First-principles data

At the PBEsol+DMFT level, a neutral missing Mg atom (site 1 of 3) in tetragonal CaMg6VO8 (space group P4/mmm) (32-atom cell) shows a largest long-lived d-shell local moment in the paramagnetic state of 1.975 μ_B and a maximum instantaneous local moment of a d shell of 2.157 μ_B.
According to r2SCAN+D3(BJ), I at the Te position (site 2 of 3) in monoclinic ordered MoSe1.25Te0.75 (space group Pm) (1 in 6) has a cell length a of 5.841 Å, a cell parameter along the b axis of 3.387 Å, a lattice parameter c of 13.55 Å, a doped-site bond distance d_avg, averaged over the 3 nearest neighbours of 2.795 Å and a per-atom volume change ΔV/V_0 of -0.177 %.